Within r²SCAN+rVV10, AlN(10-10), with one OH on each top Al and one H on each top N, after replacing 1.1 OH per nm² by F (0.93 nm² slab cell) (remark: the starting surface has a lower form) is found to have a mean Bader charge (added F bonded to 1 Al) of -0.90 e and a mean F-Al bond length (added F bonded to 1 Al) of 1.680 Å. Within r²SCAN+rVV10, the initially clean β-Si$_3$N$_4$(10$\bar{1}$0) surface with 2 N replaced by 3 O at each of 6.0 sites per nm² (1.32 nm² slab cell) (remark: the slab may be too thin) is found to have a mean Bader charge (added O bonded to 2 Si, with at least one of those over 0.6 Å above it) of -1.69 e and a mean O-Si bond length (added O bonded to 2 Si, with at least one of those over 0.6 Å above it) of 1.623 Å.